At the HSE06 level, S substituting for P adjacent to S substituting for P in GaP (charge +1, spin 1/2, about C2v symmetry, nucleus: P with 4 Ga at 2.35 to 2.36 Å, 9.75 Å from the atom with the most spin, mean of 2 alike) (remark: this charge is never the stable one; rough, as it's sensitive to the k-mesh; the isotropic part lacks core polarization) shows an A$_{iso}$(³¹P) of 31.7 MHz and a dipolar ³¹P hyperfine coupling T (A∥ = A$_{iso}$ + 2T) of 0.93 MHz.
According to rev-vdW-DF2, AlCl3 adsorbed on Al/Sc-terminated Al3Sc(111) precovered with 2.5 (MeCp) per nm² (cell cross-section 2.03 nm^2) (remark: this method missed its lab check on clean surfaces; the surface itself rearranges; the layer rearranges into a higher form than its reference, and a lower one may exist; an adsorbed state may be short-lived; it may split as it lands; may include a further rebuilding of the surface; the clean surface's cell may differ in width) has a change in E$_{ads}$ with respect to the pristine surface (positive = less strongly bound) of 0.44 eV.
According to HSE06 on r²SCAN geometries, an O atom (bonded to 3 In and 1 Zn; 3.20 Å from the defect) at interstitial H (charge -1; as H on metal; nearest metals Zn at 1.7 Å, In at 1.9 Å, In at 3.1 Å, Zn at 3.2 Å and In at 3.2 Å) in amorphous In-Ga-Zn-O (In:Ga:Zn = 4:1:1) (remark: such values missed their lab check; a learned potential made the glass; usually not the lowest form at this charge) has a C_Q(¹⁷O) of 2.37 MHz.
According to LDA, perovskite-structured KTaO$_{3}$ ((111)-oriented film, +2% biaxial strain, Cm, a$_{pc}$ ≤ b$_{pc}$ ≤ c$_{pc}$, single-domain, 0 K, clamped) (remark: the same calculation in r2SCAN+rVV10 missed its lab check; functionals disagree over twofold along one direction; functionals disagree on how polar it is; the cell is polar, so this may be a frozen ferroelectric's response; the soft mode is very sensitive to the pseudopotentials) has an average static dielectric constant of 1030, a static ε$_{r}$ perpendicular to the film surface of 357, an a-axis static dielectric constant of 1020, a b-axis static dielectric constant of 1020 and a static dielectric tensor component ε$_{cc}$ of 1060.